DFT results

r2SCAN gives P2 S1 Y3 in Immm, no. 71 a volume per atom of 22.3 Å3/atom.